Simulation summary

## a-Ga2O3, O atom (neighbours Ga at 1.86 Å (which has 4 O), Ga at 1.87 Å (3 O), Ga at 1.91 Å (4 O); 3.36 Å from the defect) at an O vacancy holding one H (charge 0; as H on metal; the missing O was bonded to 3 Ga; nearest metals Ga at 1.7 Å, Ga at 2.0 Å, Ga at 2.2 Å, Ga at 3.0 Å and Ga at 3.4 Å)
HSE06 on r2SCAN geometries results
remark: a learned potential made the glass; this form is never the stable one in HSE06
s contribution to the local spin moment in the PAW sphere: 0.008 electrons
atomic p spin population (PAW sphere): 0.057 electrons

## amorphous InGaZnO4, In atom (neighbours O at 2.15, 2.21, 2.22 and 2.25 Å; H at 2.09 Å; nearest metal Zn at 2.97 Å; 1.85 Å from the defect) with the most spin in its sphere at an O vacancy holding one H (charge 0; as H on metal; the missing O was bonded to 1 In, 1 Ga and 1 Zn; nearest metals In at 1.9 Å, Zn at 2.0 Å, Ga at 2.3 Å, In at 2.8 Å and In at 3.5 Å)
r2SCAN meta-GGA results
remark: a learned potential made the glass; it may ionize in a larger cell; this form is never the stable one in HSE06
s contribution to the local spin moment in the PAW sphere: 0.101 electrons
atomic p spin population (PAW sphere): 0.045 electrons
atomic d spin population ρd within the PAW radius: 0.006 electrons

## amorphous multicomponent oxide with In, Ga and Zn cations in a mole ratio of 3:2:1, In atom (neighbours O at 2.04, 2.07, 2.07 and 2.08 Å; nearest metal Ga at 3.34 Å; 4.24 Å from the defect) at an O vacancy holding one H (charge 0; as H on metal; the missing O was bonded to 3 In; nearest metals In at 2.0 Å, In at 2.3 Å, In at 2.5 Å, In at 3.0 Å and In at 3.5 Å)
r2SCAN meta-GGA results
remark: a learned potential made the glass; it may ionize in a larger cell; this form is never the stable one in HSE06
s contribution to the local spin moment in the PAW sphere: 0.003 electrons
atomic p spin population (PAW sphere): 0.000 electrons
atomic d spin population ρd within the PAW radius: 0.000 electrons

## amorphous multicomponent oxide with In, Ga and Zn cations in a mole ratio of 2:1:3, O atom (neighbours Zn at 1.89 Å (which has 3 O), Zn at 1.91 Å (4 O), Zn at 2.06 Å (4 O), Zn at 2.21 Å (5 O); 5.06 Å from the defect) at an O vacancy (charge +1; the missing O was bonded to 3 In and 1 Zn; nearest metals In at 2.3 Å, In at 2.4 Å, Zn at 2.5 Å, In at 2.8 Å and Ga at 3.0 Å)
HSE06 on r2SCAN geometries results
remark: a learned potential made the glass; this form is never the stable one in HSE06
s contribution to the local spin moment in the PAW sphere: 0.003 electrons
atomic p spin population (PAW sphere): 0.057 electrons

## amorphous In-Ga-Zn oxide (In:Ga:Zn = 4:2:3), Zn atom (neighbours O at 1.87, 1.93 and 1.96 Å; nearest metal Zn at 2.85 Å; 2.19 Å from the defect) at an O vacancy (charge +1; the missing O was bonded to 1 In, 1 Ga and 2 Zn; nearest metals Ga at 1.9 Å, Zn at 2.2 Å, Zn at 2.2 Å, In at 2.9 Å and Ga at 3.2 Å)
HSE06 on r2SCAN geometries results
remark: a learned potential made the glass; this form is never the stable one in HSE06
s contribution to the local spin moment in the PAW sphere: 0.005 electrons
atomic p spin population (PAW sphere): 0.016 electrons
atomic d spin population ρd within the PAW radius: 0.013 electrons

## In-Ga-O in the amorphous phase (In:Ga at. ratio 1:2), In atom (neighbours O at 2.12, 2.15, 2.19, 2.24 and 2.51 Å; nearest metal Ga at 2.97 Å; 3.71 Å from the defect) at an O vacancy (charge +1; the missing O was bonded to 1 In and 2 Ga; nearest metals Ga at 1.7 Å, In at 1.9 Å, Ga at 2.3 Å, In at 2.7 Å and Ga at 3.5 Å)
LAK on r2SCAN geometries results
remark: a learned potential made the glass; this form is never the stable one in HSE06
s contribution to the local spin moment in the PAW sphere: 0.024 electrons
atomic p spin population (PAW sphere): 0.015 electrons
atomic d spin population ρd within the PAW radius: 0.005 electrons

## amorphous multicomponent oxide with In, Ga and Zn cations in a mole ratio of 1:3:2, In atom (neighbours O at 2.11, 2.12, 2.18, 2.19, 2.29 and 2.44 Å; nearest metal Ga at 2.97 Å; 2.44 Å from the defect) at an O vacancy (charge +1; the missing O was bonded to 1 In and 3 Ga; nearest metals Ga at 1.6 Å, Ga at 1.8 Å, Ga at 2.3 Å, In at 2.4 Å and Ga at 3.2 Å)
HSE06 on r2SCAN geometries results
remark: a learned potential made the glass; this form is never the stable one in HSE06
s contribution to the local spin moment in the PAW sphere: -0.002 electrons
atomic p spin population (PAW sphere): -0.001 electrons
atomic d spin population ρd within the PAW radius: 0.000 electrons

## Ga-Zn-O in the amorphous phase (Ga:Zn at. ratio 2:1), Ga atom (neighbours O at 1.86, 1.88, 1.93 and 1.97 Å; nearest metal Ga at 2.77 Å; 2.04 Å from the defect) at an O vacancy (charge +1; the missing O was bonded to 2 Ga and 2 Zn; nearest metals Ga at 1.8 Å, Ga at 2.0 Å, Zn at 2.5 Å, Zn at 2.5 Å and Zn at 2.8 Å)
LAK on r2SCAN geometries results
remark: a learned potential made the glass; this form is never the stable one in HSE06
s contribution to the local spin moment in the PAW sphere: 0.035 electrons
atomic p spin population (PAW sphere): 0.036 electrons
atomic d spin population ρd within the PAW radius: 0.011 electrons

## Ga-Zn-O in the amorphous phase (Ga:Zn at. ratio 1:1), Ga atom (neighbours O at 1.85, 1.91 and 1.92 Å; nearest metal Ga at 2.91 Å; 1.83 Å from the defect) with the most spin in its sphere at an O vacancy (charge +1; the missing O was bonded to 1 Ga and 3 Zn; nearest metals Ga at 1.8 Å, Zn at 2.1 Å, Zn at 2.7 Å, Ga at 2.8 Å and Zn at 3.1 Å)
r2SCAN meta-GGA results
remark: a learned potential made the glass; this form is never the stable one in HSE06
s contribution to the local spin moment in the PAW sphere: 0.149 electrons
atomic p spin population (PAW sphere): 0.125 electrons
atomic d spin population ρd within the PAW radius: 0.005 electrons

## amorphous multicomponent oxide with In, Ga and Zn cations in a mole ratio of 2:1:2, O atom (neighbours Ga at 2.01 Å (which has 5 O), In at 2.09 Å (3 O), In at 2.23 Å (6 O), In at 2.49 Å (6 O); 3.33 Å from the defect) at an O vacancy holding one H (charge 0; as H on metal; the missing O was bonded to 2 In and 1 Ga; nearest metals Ga at 1.6 Å, In at 1.8 Å, In at 3.2 Å, Ga at 3.2 Å and Zn at 3.5 Å)
r2SCAN meta-GGA results
remark: a learned potential made the glass; this form is never the stable one in HSE06
s contribution to the local spin moment in the PAW sphere: 0.004 electrons
atomic p spin population (PAW sphere): 0.048 electrons

## amorphous multicomponent oxide with In, Ga and Zn cations in a mole ratio of 5:1:6, Ga atom (neighbours O at 1.81, 1.83 and 1.87 Å; nearest metal In at 3.02 Å; 1.81 Å from the defect) with the most spin in its sphere at an O vacancy (charge +1; the missing O was bonded to 2 In, 1 Ga and 1 Zn; nearest metals Ga at 1.8 Å, In at 2.0 Å, Zn at 2.4 Å, In at 2.7 Å and In at 3.6 Å)
r2SCAN meta-GGA results
remark: a learned potential made the glass; this form is never the stable one in HSE06
s contribution to the local spin moment in the PAW sphere: 0.060 electrons
atomic p spin population (PAW sphere): 0.093 electrons
atomic d spin population ρd within the PAW radius: 0.011 electrons

## Ga-Zn-O in the amorphous phase (Ga:Zn at. ratio 1:5), O atom (neighbours Ga at 1.85 Å (which has 3 O), Zn at 1.96 Å (4 O), Zn at 2.02 Å (4 O); 2.94 Å from the defect) at an O vacancy (charge +1; the missing O was bonded to 1 Ga and 2 Zn; nearest metals Ga at 1.7 Å, Zn at 1.9 Å, Zn at 2.3 Å, Zn at 3.3 Å and Zn at 3.6 Å)
LAK on r2SCAN geometries results
remark: a learned potential made the glass; the structure isn't a minimum in HSE06; this form is never the stable one in HSE06
s contribution to the local spin moment in the PAW sphere: 0.004 electrons
atomic p spin population (PAW sphere): 0.052 electrons